Q: What does WC give for GaPt2V (P63/mmc, #194)?
A: The density of states within about 0.4 eV of the Fermi level is 1.019 states/eV per atom, the spin polarisation near the Fermi level is 37.45 % and the largest spin moment on one atom is 0.444 μB.

Q: What does r2SCAN give for FeCo4ZnGa2 (P4/mmm)?
A: The density of states within about 0.4 eV of the Fermi level is 0.785 states/eV per atom, the spin polarisation near the Fermi level is -43.83 % and the largest spin moment on one atom is 2.963 μB.